Q: What does r2SCAN+rVV10 give for MoCl5 adsorbed on clean (100) surface of copper (A = 1.01 nm² per cell)?
A: The shortest adsorbate–surface Cl–Cu distance (Cl of the adsorbate, Cu of the surface) is 2.28 angstrom, the shortest adsorbate–surface Mo–Cu distance (Mo of the adsorbate, Cu of the surface) is 2.75 angstrom, the max. Δd/d0 of the molecule's Mo-Cl bonds on adsorption is 14 % and the net QTAIM (Bader) charge of the adsorbed species is -1.25 e.